First-principles data

Formula & Space group & System & Theory & Result \\
\hline
barium pyrovanadate (Ba2V2O7) & P-1 & - & r2SCAN & energy above hull (E_hull) 48 meV atom⁻¹; E_coh 6.03 eV per atom; mass per unit volume 4.57 g/cm3 \\
CaYAsSe & R3m & at 600 K & r²SCAN+rVV10 & lattice heat conductivity 4.4 W/m-K; lattice contribution to thermal conductivity in the isotopically pure limit 4.5 W/m-K; κph with boundary scattering for 100 nm grains 3.5 W/m-K; lattice heat diffusivity 2.7 mm²/s; CV per unit volume 1.61 MJ/(m³ K); Cv-weighted anharmonic phonon linewidth as % of frequency 1.6 \\